DFT results

A Cl atom (in Cl2In; bonded to In, and to Ir of the surface) of reacted InCl3 (split into Cl2In (on Ir) and Cl (on Ir)) on bare Ir(111) surface (at a coverage of 0.98/nm²) was studied in r²SCAN+rVV10 (remark: other products may be lower), where its chlorine–indium bond length equals 2.65 Å, its Cl–Ir bond length to the surface equals 2.42 Å and its height z (z = 0 at the top heavy atom of the adsorbate-free surface) equals 2.5 Å. CHCHCHC* on N-precovered Rh(111), 4.0 N nm⁻² (in-plane cell area 1.01 nm²) was studied in rev-vdW-DF2 (remark: the layer rearranges into a higher form than its reference, and a lower one may exist), where its net Bader charge of the adsorbate equals -0.45 e, its adsorption-induced work function change equals -0.64 eV and its maximum harmonic vibrational wavenumber of the adsorbate equals 3073 1/cm. B substituting for Si at the (011) twin boundary in MnP-type NiSi (3.01 solute atoms per nm²) was studied in LAK + Landauer transport (remark: the same calculation in r2SCAN missed its lab check on pure metals' clean boundaries; may not be converged), where its added area-specific resistance vs. the undoped boundary equals 0.060 fΩ m², its Sharvin-corrected specific resistance equals 1.94 fΩ m², its R̄ equals 52.1 % and its Landauer conductance per unit cross-sectional area equals 0.2681 ×10¹⁵ S/m². niobium tetratelluride (P4/mcc, #124) (structure optimized with r2SCAN) was studied in r2SCAN meta-GGA (remark: without dispersion, so weakly bound layers or chains may lie too far apart), where its ρλ along the a axis at constant λ equals 74.8 ×10⁻¹⁶ Ω m², its ρ₀λ product along c (constant mean free path approximation) equals 22.9 ×10⁻¹⁶ Ω m² and its resistivity-mean free path product ρλ in the constant-λ approximation (from the orientationally averaged conductivity) equals 42.6 ×10⁻¹⁶ Ω m². A Hf atom (bonded to 4 O, and to N of the surface) of intact adsorbed Hf(OMe)4 on clean (100)-oriented TiN surface (at a coverage of 0.86/nm²) was studied in RPBE ΔSCF on r²SCAN+rVV10 geometries (remark: not checked against measurements; less sure for a transition metal in a compound), where its core-level Hf 4f7/2 binding-energy shift (relative to Hf bonded to 4 O in gaseous Hf(OMe)4, after adding the adsorbate-free surface's work function) equals -2.84 eV. tetragonal (P42/nmc) Hf₀.₅Zr₀.₅O₂:Nd with Nd at a cation-site fraction of 18.8% and compensating V_O at an O-site fraction of 4.69% (cell and ions relaxed to zero stress, single Hf₁₃Zr₁₃Nd₆O₆₁ SQS cell) was studied in r²SCAN+rVV10 (remark: not checked against measurements; the tetragonal cell is distorted, and is tetragonal only on average; nearer to cubic than to tetragonal; 4f levels left out), where its theoretical band gap (counting any defect levels) equals 4.18 eV. Within r²SCAN+rVV10, bis(ethylcyclopentadienyl)ruthenium adsorbed on a full inhibitor layer of (dimethylamino)trimethylsilane (bound by SiMe3(NMe2) + H* → SiC3H9* + C2H7N; 3.4 per nm²) on amorphous InGaZnO4 with 6.9 OH per nm² (1.16 nm² cell) (remark: not checked against measurements; crowded by its periodic images; one patch of a glass that a learned potential made; the slab has a lower form) is found to have an energy of molecular adsorption, with negative values meaning bound of -0.69 eV. the formation of surface-bound Al(Me-amd) and N(CH₃)₂ species from adsorbed Al(N(CH₃)₂)(Me-amd) on the Al/Co-terminated CoAl(110) facet (Me-amd: N,N'-dimethylacetamidinate) was studied in harmonic transition-state theory on RPBE//rev-vdW-DF2, where its decadic logarithm of the forward rate coefficient in s⁻¹ at 200 °C equals 4.5, its decadic logarithm of the forward rate coefficient in s⁻¹ at 300 °C equals 6.0, its decadic logarithm of the forward rate coefficient in s⁻¹ at 400 °C equals 7.0 and its log10 kb (s⁻¹ per site, unit coverages) at 300 °C equals 7.1. a free-standing (110) slab of polar orthorhombic (Pca21) ZrO₂ with 8 cation layers (polar c axis, -1.5% in-plane biaxial strain, unpassivated) was studied in r²SCAN+rVV10 (remark: not checked against measurements), where its average bond distance in metal layer 1 counting inward from the surface (mean of top and bottom) equals 2.069 Å, its average bond distance in metal layer 2 counting inward from the surface (mean of top and bottom) equals 2.131 Å, its average bond distance in metal layer 3 counting inward from the surface (mean of top and bottom) equals 2.134 Å and its average bond distance in metal layer 4 counting inward from the surface (mean of top and bottom) equals 2.137 Å. A surface W atom (bonded to 10 W, and to N of the adsorbate; 0.1 Å above the adsorbate-free surface's top heavy atom) beside intact adsorbed pyrrole on bare W(110) (coverage 0.88 per nm²) was studied in RPBE ΔSCF on r²SCAN+rVV10 geometries (remark: its lab check passed, but had no case like this), where its W 4f7/2 core-electron binding energy (CEBE) from EF on a scale anchored to one measured line equals 31.43 eV and its ΔEB(W 4f7/2) relative to the substrate line equals 0.04 eV. The band of the antisymmetric Si-N stretch of NH bonded to two Si (one mode per cell) at the reacting site after the step N-H* + SiH2I2 → N-SiH2I* + HI on (0001) face of beta-Si₃N₄ carrying 6.0 NH₂ sites and 6.0 NH sites per nm² (in-plane cell area of 1.5 nm²) was studied in DFT (PBEsol) (remark: the product may have lower forms), where its d_avg of the bonds involved in the stretching mode equals 1.706 Å. Within HSE06 on r²SCAN geometries, a Ga atom (neighbours O at 1.89, 1.91, 1.93, 1.98 and 2.08 Å; nearest metal Zn at 2.85 Å; 3.33 Å from the defect) at interstitial H (charge +1; as a hydroxyl; nearest metals Ga at 2.4 Å, Zn at 2.5 Å, In at 2.5 Å, Zn at 2.7 Å and In at 2.7 Å) in In-Ga-Zn oxide (amorphous, 4:2:3 metal atomic ratio) (remark: such values missed their lab check; a learned potential made the glass) is found to have a C_Q(⁷¹Ga) of -15.8 MHz and an EFG tensor asymmetry of 0.61. The reaction C6H4N3* + H2 → benzotriazole + H* at a full inhibitor layer of benzotriazole (bound by benzotriazole → C6H4N3* + ½ H2; 4.7 per nm²) on bare Cu(111) (1.48 nm² cell, gas at 10 Pa) was studied in transition-state theory on r²SCAN+rVV10 (remark: this method missed its lab check on layers' densities and losses; other bonds change too), where its log10 of the net rate per site in s⁻¹ at 150 °C, ignoring competing reactions equals -4.5, its log10 of the net rate per site in s⁻¹ at 250 °C, ignoring competing reactions equals -2.7, its log10 of the net rate per site in s⁻¹ at 350 °C, ignoring competing reactions equals -1.8 and its log10 of the net rate per site in s⁻¹ at 450 °C, ignoring competing reactions equals -1.2. HCO adsorbed on Ru(10-15) precovered with 0.6 cymene per nm² (1.69 nm² cell, cymene: p-cymene) was studied in optB88-vdW//rev-vdW-DF2 (remark: the same calculation in rev-vdW-DF2 missed its lab check on clean surfaces; the search may have missed a lower arrangement of the layer), where its E_form (ref. CH₄(g), H₂O(g), H₂(g)) equals 0.68 eV. Within r²SCAN+rVV10//rev-vdW-DF2, CH₂NCHC on the Co/Si-terminated (100) surface of CoSi (remark: the same calculation in rev-vdW-DF2 missed its lab check; the slab's lower magnetic state isn't used) is found to have an E_form (ref. CH₄(g), NH₃(g), H₂(g)) of 4.42 eV. Within r²SCAN-D4//ωB97X-D3(BJ), the gas-phase dissociative ionization e⁻ + Nb(NtBu)(OH)3 → Nb(OH)3⁺ + NtBu + 2 e⁻ (remark: not checked against measurements) is found to have a thermochemical threshold Eth(0 K) of 11.86 eV. Within r2SCAN meta-GGA, an In atom (bonded to 6 O at 2.04 to 2.40 Å) in amorphous oxide of In and Ga in the atomic ratio 1:1 (defect-free quenched configuration #2) (remark: such values missed their lab check, which had only other elements; a learned potential made the glass) is found to have a ¹¹⁵In quadrupolar coupling constant C_Q of -349 MHz and an EFG tensor asymmetry of 0.42. Within HSE06 hybrid DFT, interstitial H near the interface of SiO2 on Si0.75Ge0.25(110) strained to Si (0.6 Å into the Si0.75Ge0.25 from interface 2, bonded to 1 O at charge +1, bonded to 1 Si at charge -1) (remark: one site in one model; its depth differs with its charge; this method missed its lab check; includes rebonding) is found to have a mass-weighted structural difference between the equilibrium geometries in charge states +1 and -1 of 6.2 amu^½ Å. Within PBEsol with spin–orbit coupling + Landauer transport, the symmetric tilt grain boundary (221)[11̄0] of C11b-type WSi₂ (remark: the same calculation in r2SCAN missed its lab check on pure metals' clean boundaries; sensitive to the cell, as the crystal has few channels) is found to have a Sharvin-corrected specific resistance of 17.1 fΩ m², a R̄ of 70.0 % and a Landauer conductance per unit cross-sectional area of 0.04083 ×10¹⁵ S/m². Within r2SCAN meta-GGA, an O atom (bonded to 1 In and 2 Ga; 2.54 Å from the defect) at interstitial H (charge -1; as a hydroxyl; nearest metals In at 2.6 Å, In at 2.6 Å, In at 2.8 Å, Zn at 3.1 Å and In at 3.2 Å) in amorphous In-Ga-Zn oxide (In:Ga:Zn = 2:2:1) (remark: not checked against measurements; a learned potential made the glass; metals trap two of the electrons, and in HSE06 such forms are almost never as stable as charge +1; includes a lasting rearrangement of the glass; without the cell's charged background, about 0.2 eV higher per unit of positive charge; with the core hole its sign may differ) is found to have an O 1s XPS binding energy shift (initial-state approximation) referenced to the mean of all O sites in the defect-free film of 0.23 eV and an initial-state O 1s core-level binding energy shift relative to the same atom in the defect-free structure of -0.21 eV. Within r²SCAN+rVV10, Bi_S in free-standing monolayer 1T-HfS₂ (remark: not checked against measurements) is found to have a neutral formation energy referenced to solid Bi and α-S of 3.71 eV. A surface Ta atom (bonded to 5 N, and to Cl of the adsorbate; 0.6 Å below the adsorbate-free surface's top heavy atom; one of 2 alike) beside intact adsorbed AlCl3 on clean cubic TaN(100) in a distorted geometry (at a coverage of 0.65/nm²) was studied in r²SCAN on r²SCAN+rVV10 geometries (remark: the thin slab distorts; the surface is metastable, as it has a lower form), where its ground-state Bader charge of Ta equals 1.71 e and its final-state partial charge on Ta from Bader analysis, including the charge of the core hole equals 1.21 e. Within PBE0-D3(BJ), gaseous ZnMe2(thf) (thf: tetrahydrofuran) is found to have a dipole moment of the molecule, μ of 3.10 D, an E_HOMO of -6.68 eV, a theoretical HOMO/LUMO gap, ΔEH-L of 6.35 eV, a zero-point vibrational correction of 497.2 kJ/mol, a molar entropy under standard conditions of pressure, 298 K of 456 J/(mol K) and a harmonic frequency of the mode with the highest IR intensity of 703 1/cm. Within PBEsol on HSE06 geometries, a vacancy of Ge next to a vacancy of Ge in diamond-cubic Ge (Fd-3m) (at the measured lattice, charge -2, spin 1, about C2h symmetry, nucleus: Ge with 4 Ge at 2.45 to 2.51 Å, 4.0 Å from the atom with the most spin, mean of 4 alike) (remark: the ground state is unsure; probably depends on the cell's size; the isotropic part lacks core polarization) is found to have an isotropic ⁷³Ge hyperfine constant of -4.08 MHz and a ⁷³Ge axial hyperfine parameter b (defined by A∥ = a + 2b) of -0.51 MHz.